DFT results

HSE06 hybrid DFT predicts that Ag2 Ba1 Pd1(11-20) surface (space group R-3m) (6.9 Å thick) has a DOS near E$_F$ (about ±0.2 eV) of 0.410 states/eV per atom.
r2SCAN meta-GGA predicts that In1 Ir2 Mg1(110) surface (space group Fm-3m) (4.5 Å thick) (remark: doubtful) has a DOS near E$_F$ (about ±0.2 eV) of 0.892 states/eV per atom.
r2SCAN meta-GGA predicts that Sr2Ni3 (space group P-3m1) has a DOS near E$_F$ (about ±0.2 eV) of 0.804 states/eV per atom.
r2SCAN meta-GGA gives Fe4 Hf5 Nb1(110) surface (space group P4/mmm) (6.6 Å thick) a DOS near E$_F$ (about ±0.2 eV) of 0.890 states/eV per atom, a spin polarisation in the vicinity of the Fermi level of -28.55 % and a largest atomic spin magnetic moment of 2.286 μB.
DFT (PBEsol) predicts that Cu1 Ge4 La2 Pt1 (space group Amm2) has a DOS near E$_F$ (about ±0.2 eV) of 0.361 states/eV per atom, a shear modulus (VRH average) of 49.24 GPa, a Young's modulus (Voigt–Reuss–Hill average) of 126.8 GPa, an isotropic Poisson ratio (VRH) of 0.288, a longitudinal sound speed in the polycrystalline material of 4.403 km/s and a shear sound speed (polycrystalline) of 2.402 km/s.
AM05 gives Ca1 Ge1 Ta1(101) surface (space group P4/nmm) (7.2 Å thick) a DOS near E$_F$ (about ±0.2 eV) of 0.684 states/eV per atom.
DFT (PBEsol) predicts that Al1 In1 Ti2(110) surface (space group P4/mmm) (6.1 Å thick) has a DOS near E$_F$ (about ±0.2 eV) of 1.266 states/eV per atom.
WC gives As2 Co2 La1(101) surface (space group I4/mmm) (7.5 Å thick) a DOS near E$_F$ (about ±0.2 eV) of 0.758 states/eV per atom and a largest atomic spin magnetic moment of 0.006 μB.
DFT (PBEsol) predicts that As1 Ba2(110) surface (space group Fm-3m) (16.4 Å thick) has a DOS near E$_F$ (about ±0.2 eV) of 0.882 states/eV per atom.
DFT (PBEsol) predicts that the (100) surface of PdZn3 (space group I4/mmm) (3.7 Å film) (remark: doubtful) has a DOS near E$_F$ (about ±0.2 eV) of 0.432 states/eV per atom.
DFT (PBEsol) gives the (010) surface of TaNbNi2Al4 (space group Cm) (9.4 Å film) a DOS near E$_F$ (about ±0.2 eV) of 0.746 states/eV per atom.
r2SCAN meta-GGA gives Mn3Pt2Ni5 (space group Pmmm) a DOS near E$_F$ (about ±0.2 eV) of 0.528 states/eV per atom, a spin polarisation in the vicinity of the Fermi level of -44.26 % and a largest atomic spin magnetic moment of 3.801 μB.
vdW-DF-cx predicts that Ca3 Ge1 In3 Pd2(10-10) surface (space group P-62m) (19.7 Å thick) has a DOS near E$_F$ (about ±0.2 eV) of 0.362 states/eV per atom.
LDA (VWN) gives Al4 Co1 Pt2 (space group R-3m) (remark: doubtful: the average over energy may be far from the value at the Fermi level itself, and can even change the other way) a DOS near E$_F$ (about ±0.2 eV) of 0.192 states/eV per atom.
HSE06 hybrid DFT predicts that a (010) film of Sc2NiAs (about 9 Å thick (on the ordered crystal's own axes), with Au for the outermost Ni) has a DOS near E$_F$ (about ±0.2 eV) of 0.274 states/eV per atom, a spin polarisation in the vicinity of the Fermi level of 25.86 % and a largest atomic spin magnetic moment of 0.222 μB.
MGGAC predicts that Y1 Zr3(10-11) surface (space group P6$_3$/mmc) (7.7 Å thick) has a DOS near E$_F$ (about ±0.2 eV) of 0.999 states/eV per atom.